With rev-vdW-DF2, we obtain for the reaction Ru(C2H5)Cl(CO)3* + H* → RuCl(CO)3* + C2H6* on Ru(0001) a breaking Ru-C bond distance at the TS of 2.37 Å, a C-H separation at the saddle point for the nascent bond of 1.59 Å, an imaginary frequency of the transition state (magnitude, rigid slab) of 794 1/cm, a Q_ads^TS (Bader, net) of -0.93 e and a change in forward activation energy on including zero-point energy of 0.01 eV.
With LC-ωPBE-D3(BJ)/SMD//B3LYP-D4, we obtain for the aqueous cleavage of the Si-Cl bond of Si(OSiH3)2(OH)-Cl (a cluster model of SiO2 with leftover Cl) by water (+3 explicit H2O, pure H2O, associative) (remark: this method missed its lab check) a ΔG(separated reactants → reactant complex) at 25 °C of 11.1 kJ/mol, a Gibbs energy of activation Δ‡G for TS1 measured from the isolated reactants (formation of the Si-O bond, 25 °C) of 47.6 kJ/mol, a Gibbs free energy of the intermediate (adduct) relative to the separated reactants at 25 °C of 30.0 kJ/mol, a free energy at 25 °C of the transition state TS2 for Si–Cl cleavage with 2-fold H transfer relative to the reactants at infinite separation of 32.5 kJ/mol and a relative Gibbs energy of the post-reaction complex (25 °C, separated reactants as zero) of -19.0 kJ/mol.
Calculations on randomly located carbon interstitial defects (C_i) in tungsten in Im-3m (N_defects/N_sites = 6.0/100) with PBEsol yield a mass per unit volume of 19.1 g/cc and a volumetric strain with respect to the ideal crystal with an equal number of sites (error bar of at least 0.5 percentage points) of 3.2 %.
Calculations on the reaction C4H9S* + H* → BuSH at a full inhibitor layer of butanethiol (bound by BuSH + OH* → C4H9S* + H2O; 5.2 per nm²) on amorphous InGaZnO4 with 6.9 OH/nm² (supercell area of 1.16 nm²) with transition-state theory on HSE06-D3(BJ)//r2SCAN+rVV10 (remark: r2SCAN+rVV10 missed its lab check on layers' densities and losses; one patch of a glass that a learned potential made; the slab has a lower form) yield an Arrhenius activation energy Ea,f of the forward step, T = 250 °C of 1.30 eV, a log10 of the forward rate constant in s⁻¹ at 250 °C of 0.4, a log10 of the back-reaction rate constant in s⁻¹ at 250 °C of 11.9, an Arrhenius activation energy of the gaseous product's desorption step, 250 °C of 0.85 eV and a log10 of the rate coefficient for desorption of the gaseous product in s⁻¹ at 250 °C of 9.7.
With RPBE at r2SCAN's lattice, we obtain for the (Si_Hf + Zr_Hf) complex in hafnium oxide in Pca21 (charge state -2, C1 symmetry) a shortest Si–O bond length at the defect of 1.774 Å.
Calculations on the gas-phase reaction e + SiH(NiPr2) → Si(NiPr2) + H⁺ + 2e with r2SCAN-D4//ωB97X-D3(BJ) (remark: not checked against measurements) yield a thermochemical threshold at 0 K of 16.67 eV.
Calculations on the gas-phase reaction e + Sn(O)H → SnH + O⁺ + 2e with r2SCAN-D4//ωB97X-D3(BJ) (remark: not checked against measurements) yield a thermochemical threshold at 0 K of 17.53 eV.
Calculations on polar orthorhombic (Pca21) Hf0.5Zr0.5O2 with Ga on 12.5% of the cation sites and Ta on 12.5% of the cation sites (stress-free, one quasi-random Hf12Zr12Ga4Ta4O64 cell) with HSE06 (remark: not checked against measurements; the polar phase is strongly distorted; uncertain, as one strain is very soft) yield a Hill bulk modulus, BH of 112 GPa and a GH of 58 GPa.
With PBE0-D3(BJ)//ωB97X-D3(BJ), we obtain for the gas-phase dissociation Ru(Me-amd)2 → Ru(Me-amd) + Me-amd (Me-amd: N,N'-dimethylacetamidinato) (remark: not checked against measurements; a ground state's spin is unsure) a bond dissociation energy (BDE) at 0 K of 4.44 eV.
Calculations on reacted XeF2 (split into Xe (with no bond to the surface), F (with no bond to the surface) and F (on Al)) on (0001) face of AlN with three quarters of its outermost aluminum atoms bound to NH2 and the remainder to NH3 (coverage 1.00 × 10¹⁴ cm⁻²) with r2SCAN on r2SCAN+rVV10 geometries (remark: the slab has an unscreened polarization field; other products may be lower) yield a change in vacuum level on adsorption (after minus before) of 1.15 eV.
With RPBE on r2SCAN+rVV10 geometries, we obtain for one Hf atom on free-standing pristine monolayer 1H-WS2 (remark: not checked against measurements; a trap on the path costs more to leave; assumes that the spin changes freely) an out-of-plane migration barrier through the layer from the landing site of 3.57 eV.
With optB88-vdW//rev-vdW-DF2, we obtain for the reaction H2* → 2 H* on Al-terminated θ-CuAl2(001) precovered with 2.7 (Cp) per nm² (A = 1.83 nm²) (remark: the same calculation in rev-vdW-DF2 missed its lab check on clean surfaces' barriers) a reaction barrier measured from the adsorbed reactant of 1.10 eV, a reverse barrier referenced to the products adsorbed separately of 1.06 eV and an apparent activation energy relative to the gas-phase reactant of 0.99 eV.
Calculations on the reaction O-H* + MoO2Br2 → O-MoO2Br* + HBr at a full inhibitor layer of bis(dimethylamino)dimethylsilane (bound by SiMe2(NMe2)2 + H* → SiC4H12N* + C2H7N; 2.1 per nm²), less one molecule per cell, on amorphous SiO2 with 4.1 OH/nm² (supercell area of 1.45 nm²) with r2SCAN+rVV10 (remark: an unconfirmed saddle; one patch of a glass that a learned potential made; the reference layer relaxed to a lower form; the slab has a lower form) yield a Bader charge of the reacting O atom at the transition state of -1.44 e, a Bader charge of the reacting H atom at the transition state of 0.36 e, a Bader charge of the reacting Mo atom at the transition state of 2.52 e and a Bader charge of the reacting Br atom at the transition state of -0.41 e.
Calculations on a Na_i center in zinc blende ZnSe (each chemical potential set to the energy per atom of the pure element) with HSE06 (remark: a lower state may be missing; not checked against measurements) yield a defect formation energy E^f for a mid-gap Fermi level of -0.04 eV, a stable charge state q at midgap EF of 1 e and a ΔEf(q = +1) with the Fermi energy at the VBM of -1.25 eV.
With r2SCAN, we obtain for an O atom (bonded to 1 In and 2 Ga; to 1 In and 3 Ga without the defect; 3.27 Å from the defect) at interstitial H (charge +1; as a hydroxyl; nearest metals Ga at 2.6 Å, Zn at 2.6 Å, Ga at 2.6 Å, Ga at 2.9 Å and Ga at 3.3 Å) in amorphous In-Ga-Zn-O (In:Ga:Zn = 2:3:1) (remark: such values missed their lab check; a learned potential made the glass) an oxygen-17 quadrupolar coupling C_Q of 4.87 MHz and a quadrupolar asymmetry parameter ηQ of 0.45.
Calculations on the reaction SiCl4(g) + H* → SiCl3* + HCl(g) (exchange with a surface group; the two bonds swap partners) at a surface Si atom at a step's edge on Si(001)-(2×1)-H surface with SB steps (unrebonded) (surface supercell of 4.73 nm²) with r2SCAN+rVV10 yield an interatomic distance of the newly created Si-Si bond in the reaction product of 2.37 Å.